Simulation summary

compound; system; functional; d(O–La) of the new bond in the product [Å]
LaF3 (0001); ligand transfer F* + CF3COOH → CF3COO* + HF, which hands CF3COO to a top La atom (originally bonded to 9 F), 1.33 nm² cell; r²SCAN+rVV10; 2.58